HSE06 run on chalcopyrite copper aluminum disulfide, Sb_{Cu} center, 1 in 10 (remark: doubtful: it includes the strain energy of another functional's geometry) finished: substitution energy = 3.58 eV
r2SCAN+rVV10+SOC run on Zr2Ni2GeSb (space group Fdd2), Hf substituting for Zr, 1 in 8 finished: density of states within about 0.4 eV of the Fermi level = 0.384 states/eV per atom
PBEsol+SOC run on CoFe (space group Pm-3m), (110) surface, 4.0 Å film finished: density of states within about 0.2 eV of the Fermi level = 0.799 states/eV per atom, largest spin moment on one atom = 2.794 μB, largest orbital moment on one atom, in size = 0.086 μB
GGA-PBEsol run on (100)-oriented IrPd3 surface (space group I4/mmm), 3.9 Å film finished: work function = 5.30 eV
GGA-PBEsol run on La2Zn2In (space group P4/mbm) finished: bulk modulus = 57 GPa
HSE06 run on HfGaS (space group P4/nmm) finished: density of states within about 0.4 eV of the Fermi level = 0.250 states/eV per atom
GGA-PBEsol run on (010)-oriented VNbO4 surface (space group Cmm2), 10.0 Å film finished: mean distance to the nearest neighbour = 1.916 Å, distance between the film's outermost nuclei = 9.264 Å, shortest distance between two atoms = 1.790 Å
HSE06 run on (11-20)-oriented Cd4ZnS4Se surface (space group R3m), 4.1 Å film finished: calculated smallest direct gap = 3.100 eV